First-principles data

Task: estimate the r2SCAN+rVV10 result for monoclinic Sr₃Al₂As₄ [C2/c].
Answer: crystal density 4.27 g/cc, formation energy ΔEcp relative to the most competing phases -42 meV atom⁻¹ and E_coh 4.01 eV atom⁻¹
In the lab, it shows a density of 4.259 g/cm³ (monoclinic, 200 K, from X-ray cell).

Task: estimate the r²SCAN result for Pd5ZnS [P4/mmm].
Answer: crystal density 10.02 g/cc, formation energy ΔEcp relative to the most competing phases 5 meV atom⁻¹, E_coh 3.92 eV atom⁻¹ and Fermi-level density of states 0.31 per eV per atom

Task: estimate the r2SCAN+rVV10 result for tetragonal Ba₄Se₃Br [I4/mmm].
Answer: crystal density 5.05 g/cc, formation energy ΔEcp relative to the most competing phases 6 meV atom⁻¹, E_coh 4.60 eV atom⁻¹ and Fermi-level density of states 0.27 per eV per atom

Task: estimate the r2SCAN+U result for monoclinic AgCoF₅ [C2/c].
Answer: crystal density 4.54 g/cc and formation energy ΔEcp relative to the most competing phases 5 meV atom⁻¹

Q: What does r²SCAN give for tetragonal Ag₂MnGeTe₄ [I4̄2m]?
A: The crystal density is 5.65 g/cc, the formation energy ΔEcp relative to the most competing phases is 13 meV atom⁻¹ and the E_coh is 2.95 eV atom⁻¹.

Q: What does vdW-DF3-opt2 give for rhombohedral Sb₃Te₂ [R3̄m]?
A: The crystal density is 6.56 g/cc, the formation energy ΔEcp relative to the most competing phases is 33 meV atom⁻¹ and the Fermi-level density of states is 0.62 per eV per atom.

Q: What does r²SCAN give for tetragonal MoZn₃ [I4/mmm]?
A: The crystal density is 8.46 g/cc, the formation energy ΔEcp relative to the most competing phases is 271 meV atom⁻¹, the E_coh is 2.32 eV atom⁻¹ and the Fermi-level density of states is 0.47 per eV per atom.

Task: estimate the r²SCAN result for tetragonal SrLa₂Se₄ [I4̄2d].
Answer: crystal density 5.87 g/cc, formation energy ΔEcp relative to the most competing phases -6 meV atom⁻¹ and E_coh 5.19 eV atom⁻¹

Task: estimate the r²SCAN result for tetragonal BaRh₂Ga₂ [I4/mmm] (spin polarization neglected).
Answer: crystal density 7.73 g/cc, E_coh 4.42 eV atom⁻¹ and Fermi-level density of states 0.29 per eV per atom

Q: What does r2SCAN+rVV10 give for hexagonal AlTe [P6₃/mmc]?
A: The crystal density is 4.09 g/cc, the formation energy ΔEcp relative to the most competing phases is 3 meV atom⁻¹ and the E_coh is 3.55 eV atom⁻¹.

Q: What does r²SCAN give for tetragonal MgCdSi₂As₄ [I4̄]?
A: The crystal density is 4.33 g/cc and the formation energy ΔEcp relative to the most competing phases is -2 meV atom⁻¹.

Task: estimate the r²SCAN result for hexagonal YMgAl [P6̄2m].
Answer: crystal density 3.27 g/cc, formation energy ΔEcp relative to the most competing phases -18 meV atom⁻¹, E_coh 3.51 eV atom⁻¹ and Fermi-level density of states 0.16 per eV per atom

Task: estimate the r2SCAN+rVV10 result for tetragonal TlInSe₂ [I4/mcm].
Answer: crystal density 7.11 g/cc, formation energy ΔEcp relative to the most competing phases -41 meV atom⁻¹ and E_coh 3.27 eV atom⁻¹
Experiment gives it a density of 7.18 g/cm³ (tetragonal, single crystal, 293 K).

Task: estimate the r²SCAN result for La3Al2O7 [I4/mmm].
Answer: crystal density 6.73 g/cc, formation energy ΔEcp relative to the most competing phases 63 meV atom⁻¹, E_coh 6.72 eV atom⁻¹ and Fermi-level density of states 0.19 per eV per atom

Task: estimate the r2SCAN+rVV10 result for monoclinic AgCdInS₃ [Cc].
Answer: crystal density 4.86 g/cc and E_coh 3.35 eV atom⁻¹

Task: estimate the r2SCAN+rVV10 result for triclinic ordered Sb₂Se₀.₇₅S₂.₂₅ [P1̄].
Answer: crystal density 4.91 g/cc, formation energy ΔEcp relative to the most competing phases 4 meV atom⁻¹ and E_coh 3.22 eV atom⁻¹

Q: What does r2SCAN+rVV10 give for orthorhombic LiPd₂Ag₃ [Cmmm]?
A: The crystal density is 9.71 g/cc, the formation energy ΔEcp relative to the most competing phases is 22 meV atom⁻¹, the E_coh is 3.49 eV atom⁻¹ and the Fermi-level density of states is 0.27 per eV per atom.

Task: estimate the r2SCAN+rVV10 result for trigonal InGaSeS [P3̄m1].
Answer: crystal density 4.81 g/cc, formation energy ΔEcp relative to the most competing phases 41 meV atom⁻¹ and E_coh 3.54 eV atom⁻¹

Task: estimate the r2SCAN+rVV10 result for Ga2Te3 [Cc].
Answer: crystal density 5.56 g/cc, formation energy ΔEcp relative to the most competing phases -4 meV atom⁻¹ and E_coh 3.10 eV atom⁻¹
When Ga2Te3 (F-43m) is measured, the cohesive energy is 3.04 eV per atom (heats of formation). When Ga2Te3 (α, F-43m) is measured, the density is 5.57 g/cm³ (300 K).

Task: estimate the r2SCAN+D4 result for trigonal MoTeSe [P3̄m1].
Answer: crystal density 7.20 g/cc and formation energy ΔEcp relative to the most competing phases 29 meV atom⁻¹

Q: What does r2SCAN+rVV10 give for antiperovskite La3AlN [Pm-3m]?
A: The crystal density is 5.79 g/cc, the formation energy ΔEcp relative to the most competing phases is -62 meV atom⁻¹, the E_coh is 5.15 eV atom⁻¹ and the Fermi-level density of states is 0.46 per eV per atom.

Task: estimate the r²SCAN result for cubic La₃In₅O₁₂ [Ia3̄d].
Answer: crystal density 6.58 g/cc, formation energy ΔEcp relative to the most competing phases 46 meV atom⁻¹ and E_coh 5.41 eV atom⁻¹

Q: What does r²SCAN give for tetragonal NdCoSi [P4/nmm] (spin polarization neglected)?
A: The crystal density is 6.56 g/cc and the Fermi-level density of states is 0.131 per eV per atom.

Task: estimate the r2SCAN+rVV10 result for Cu2HgSnTe3Se [Cm].
Answer: crystal density 6.66 g/cc, formation energy ΔEcp relative to the most competing phases 16 meV atom⁻¹, E_coh 3.03 eV atom⁻¹ and Fermi-level density of states 0.03 per eV per atom